First-principles data

[HSE] hexagonal La2O3 in P-3m1, Hf on La's site next to a vacancy of O, charge -2, spin 3/2, on the O site with 4 La at a mean 2.39 Å, about C3v symmetry, nucleus: La with 7 O at 2.39 to 2.79 Å, 3.87 Å from the atom with the most spin, mean of 3 alike (remark: hardly checked against measurements for such a metal; the ground state is unsure; the orbital term is left out, and may be large; the isotropic part lacks core polarization): lanthanum-139 principal hyperfine constant closest to zero = 0.13 MHz, middle eigenvalue of the ¹³⁹La hyperfine interaction tensor (ordered by absolute value) = 0.46 MHz, largest-magnitude principal value of the ¹³⁹La hyperfine tensor = 2.47 MHz